DFT results

Task: estimate the DFT-PBE result for ordered Ba₀.₅Sr₀.₅ZrO₃ (I-42m, #121).
Answer: average volume per atom 15 Å³/atom

Task: estimate the PBE+U result for CoZn2V2O8 (C2/c).
Answer: lattice parameter a 18.58 angstrom, lattice parameter b 5.847 angstrom, cell parameter along the c axis 5.070 angstrom and cell angle beta (conventional cell) 90.60 deg

Task: estimate the DFT-PBEsol result for a sheet of NbSeTe.
Answer: WF 5.3 eV

Q: What does DFT-PBEsol give for C3 N8 Si3 (Pm, #6)?
A: The average volume per atom is 8 Å³/atom.